Calculated properties

| compound | symmetry | method | result |
|---|---|---|---|
| Ti5TaRu6 | Immm | r²SCAN | V/N 14.6 Å3/atom |
| C9H10BrIO | P-1 | r2SCAN+rVV10 | mean Bader charge on carbon atoms 0.01 e; mean Bader charge on hydrogen atoms 0.04 e; mean Bader charge on oxygen atoms -1.07 e; mean Bader charge on iodine atoms 1.04 e; mean Bader charge on bromine atoms -0.50 e |
| monoclinic SrPdPtBi2 | No. 11 | r2SCAN+rVV10 | width of the hyperbolic frequency range 0.00 eV; mean imaginary dielectric constant ε₂ due to interband transitions at wavelengths of 800 to 2500 nm 32 |
| cubic LaMn4Sb12 | No. 204 | r²SCAN | magnitude of the Mn quadrupole coupling constant 2.13 MHz; maximum manganese nuclear quadrupole resonance (NQR) frequency 0.598 MHz; principal component of the electric field gradient at the antimony site -17.5 ×10²¹ V/m²; EFG asymmetry parameter η at the Sb site 0.50; magnitude of the Sb quadrupole coupling constant 230 MHz; maximum antimony nuclear quadrupole resonance (NQR) frequency 66.0 MHz |